{"compound": "Li2HfWO6", "space_group": "C2", "system": "+0.8% uniaxial strain along [001]", "method": "PBE", "remark": "doubtful", "m_e* [m_0]": 3.57}
{"compound": "In3GaPAs3", "space_group": "Pmm2", "system": "-3% biaxial strain in the (001) plane, other dimensions held", "method": "PBEsol", "remark": "doubtful: the gap is so narrow that the bands may be inverted", "m_e* [m_0]": 0.02}